Calculations on a substitutional Mn impurity at the Ga site neighboring a substitutional Cd impurity at the Ga site in α-GaN (charge +1, spin 1, about Cs symmetry, nucleus: Ga with 4 N at 1.92 to 2.01 Å, 3.22 Å from the atom with the most spin, mean of 2 alike) with r²SCAN on HSE06 geometries (remark: the isotropic part lacks core polarization; in a test radical the isotropic part was over 25% off the all-electron value) yield a Fermi contact term for ⁶⁹Ga of 28.5 MHz and an axial hyperfine coupling constant b of ⁶⁹Ga (with A∥ = a + 2b) of 2.40 MHz.
Calculations on a substitutional Ti impurity at the Ga site in cubic AsGa (charge 0, spin 1/2, about D2d symmetry, nucleus: Ga with 4 As at 2.45 to 2.46 Å, 4.01 Å from the atom with the most spin, mean of 4 alike) with HSE06 hybrid DFT (remark: the isotropic part lacks core polarization) yield a Fermi contact term for ⁶⁹Ga of 0.87 MHz and an axial hyperfine coupling constant b of ⁶⁹Ga (with A∥ = a + 2b) of -0.65 MHz.
Calculations on a substitutional S impurity at the O site neighboring a substitutional Li impurity at the Ga site in monoclinic Ga2O3 (charge +1, spin 1/2, on the Ga site with 4 O at a mean 1.84 Å and the O site with 3 Ga at a mean 1.91 Å, about C1 symmetry, nucleus: Ga with 4 O at 1.81 to 1.94 Å, 2.94 Å from the atom with the most spin) with DD-PBE0 on HSE06 geometries (remark: this charge is never the stable one; the isotropic part lacks core polarization) yield a Fermi contact term for ⁶⁹Ga of 19.2 MHz and an axial hyperfine coupling constant b of ⁶⁹Ga (with A∥ = a + 2b) of 2.87 MHz.
With PBEsol on HSE06 geometries, we obtain for a substitutional W impurity at the In site in GaInO4Zn (space group P2/m, #10) (Ga and Zn ordered in rows, charge +1, spin 1, on the In site with 6 O at a mean 2.19 Å, about C2h symmetry, nucleus: Ga with 5 O at 1.86 to 2.16 Å, 3.61 Å from the atom with the most spin, mean of 2 alike) (remark: sensitive to the k-mesh; rough, as it's sensitive to the k-mesh; the isotropic part lacks core polarization) a Fermi contact term for ⁶⁹Ga of 7.87 MHz and an axial hyperfine coupling constant b of ⁶⁹Ga (with A∥ = a + 2b) of 0.60 MHz.
With DD-PBE0 on HSE06 geometries, we obtain for Au on Ga's site in zinc-blende GaP (space group F-43m) (charge +1, spin 3/2, about Td symmetry, nucleus: Ga with 4 P at 2.35 to 2.37 Å, 3.85 Å from the atom with the most spin, mean of 12 alike) (remark: the ground state is unsure; the isotropic part lacks core polarization) a Fermi contact term for ⁶⁹Ga of -5.81 MHz and an axial hyperfine coupling constant b of ⁶⁹Ga (with A∥ = a + 2b) of 1.76 MHz.